Calculations on amorphous Al52Hf24Zr16Ti8 oxide with r²SCAN (remark: a learned potential made the glass) yield a static dielectric constant of 15.261.